Y5SiTe5 [C2/m]
functional: r2SCAN+rVV10
average volume per atom: 30.6 Å3/atom